DFT results

[PBEsol] KLi2SbSe4 (I-42m) (remark: without LO-TO splitting): highest zone-center phonon frequency = 312 cm-1
[BLYP] (100)-oriented MgH2OCl2 surface (Pnma), thickness t = 13.2 Å: electron affinity = 1.69 eV
[HSE06] CdZnTe2 (Pmc21), (010) surface, 7.7 Å film: surface energy = 0.23 J/m2
[optB88-vdW] Pt4Cu5Ge (P-1), neutral missing Pt atom (next to 7 Cu, 2 Ge and 3 Pt), supercell size: 30 atoms: density of states within about 0.4 eV of the Fermi level = 0.337 states/eV per atom
[HSE06] Sn4Ge6S2Te7Se (Pm): median energy of the optical transitions = 1.851 eV
[vdW-DF-cx] CaY2Ag6 (P6/mmm), neutral H interstitial defect, 27-site supercell, all Δμ = 0 relative to the elemental phases (remark: doubtful: it includes the strain energy of another functional's geometry): formation energy = -0.27 eV
[PET-OMat-S (machine-learned potential)] Ca3PBr3 (Pm-3m): shear modulus (Hill average) = 23.61 GPa, Young's modulus (Hill average) = 58.30 GPa, elastic constant C11 = 83.41 GPa, elastic constant C12 = 13.23 GPa, elastic constant C44 = 18.02 GPa, Poisson's ratio (Hill average) = 0.235
[SG4] ZnIn5Ga4 (C2/m) (remark: doubtful): density of states within about 0.2 eV of the Fermi level = 0.379 states/eV per atom
[HSE06] Cd3SeTe2 (Cc), I substitutional on Se, sublattice concentration 1/6 (remark: doubtful): substitution energy = 1.40 eV
[vdW-DF-cx] Ta3W2N5 (Amm2), neutral missing W atom (site 2 of 2), 50-site supercell, all Δμ = 0 relative to the elemental phases (remark: doubtful: it includes the strain energy of another functional's geometry): formation energy = -1.26 eV
[HSE06] (100)-oriented Fe2PtNi surface (I4/mmm), thickness t = 5.5 Å: calculated band gap = 0.00 eV
[r2SCAN] (110)-oriented VAlO3 surface (P21/m), thickness t = 10.4 Å (remark: not the ground state): electron affinity = 4.06 eV
[r2SCAN] BaInGe (P3m1): volume = 31.7 Å³/atom
[r2SCAN] (001)-oriented RhPt3In surface (Cmcm), thickness t = 7.9 Å: surface energy = 1.83 J/m2
[HSE12s] L12 TiPd3 (Pm-3m), Na substitutional on Ti, sublattice concentration 1/8 (remark: doubtful): density of states within about 0.4 eV of the Fermi level = 0.164 states/eV per atom
[AM05] (010)-oriented TiGeN2O surface (Cc), thickness t = 6.0 Å: electron affinity = 3.15 eV
[HISS+SOC] Zr3Pt3ZnAl2, (010)-cut slab, ~12 Å slab cut parallel to {10-10} of the hexagonal parent structure, with Cu occupying the outermost Pt sites: density of states within about 0.2 eV of the Fermi level = 0.417 states/eV per atom
[HSE06] (001)-oriented IrPt surface (I41/amd), thickness t = 7.8 Å (remark: doubtful): density of states within about 0.2 eV of the Fermi level = 0.885 states/eV per atom
[PBEsol] Mg3Y4Ir (P4/mmm), neutral missing Y atom (14-fold site), 32-site supercell, all Δμ = 0 relative to the elemental phases: formation energy = 1.65 eV
[r2SCAN] CoCu5 (Pm): volume = 11.4 Å³/atom
[r2SCAN] Ca3S5O (Imm2): hole mass (harmonic mean over directions) = 2.623 m_e
[HISS] Na2ScCrSe4 (P2/m): calculated widest gap near the Fermi level = 1.563 eV, calculated gap between filled and empty levels = 1.563 eV, largest spin moment on one atom = 3.231 μB
[HSE06] MgMn2P2O8F2 (P1), neutral missing Mn atom (site 2 of 2), 30-site supercell, all Δμ = 0 relative to the elemental phases (remark: doubtful): formation energy = 9.87 eV
[HSE06] GaAl4N5 (Immm): calculated smallest direct gap = 4.914 eV
[HSE06] AuCu3-type UPb3 (Pm-3m) (remark: not the ground state; doubtful: it includes the strain energy of another functional's geometry): formation energy = -0.24 eV/atom; vs lab value: formation enthalpy = -65.92 kJ/mol (AuCu3 type, 298.15 K)
[HSE06] (100)-oriented In6GaSn2 surface (C2/m), thickness t = 6.2 Å: work function = 4.18 eV
[PBEsol+DMFT] Cs2V5O13 (I4mm), S substituting for O (site 4 of 4), 1 in 26: largest lasting moment of a d shell in the paramagnet = 0.890 μB, largest instantaneous moment of a d shell = 1.623 μB
[HSE06] Hf6CoPd2 (Amm2), (010) surface, 6.9 Å film (remark: doubtful: it includes the strain energy of another functional's geometry): surface energy = 1.59 J/m2
[HSE06] SiTe (silicon monotelluride) (R-3m), freestanding sheet, number of layers: 1: calculated band gap = 0.00 eV; vs lab value: bulk SiTe (amorphous): optical gap = 1.24 eV (mobility edge to mobility edge transition, pump-probe reflectivity)
[PBEsol] Fe2Ge (P-62m), (10-10) surface, 22.8 Å film: density of states within about 0.2 eV of the Fermi level = 0.742 states/eV per atom, spin polarisation near the Fermi level = -57.79 %, largest spin moment on one atom = 2.548 μB
[PBEsol] ZrTiAs2 (P-3m1): volume = 18.3 Å³/atom
[LDA] Pb2SeTe (I41/amd), (100) surface, 9.4 Å film: ionization energy = 4.59 eV